Calculated properties

| Formula | Symmetry | Case | Method | Energy relative to the unstrained cell [meV/atom] | Mean in-plane stress, positive in tension [GPa] |
|---|---|---|---|---|---|
| trigonal BaO₆Ta₂ | P3̄1m | -0.8% biaxial strain in the (0001) plane | r²SCAN | 1.966 | -2.355 |
| D022 Al₃V | - | +1% biaxial strain in the (110) plane | HISS | 3.113 | 3.433 |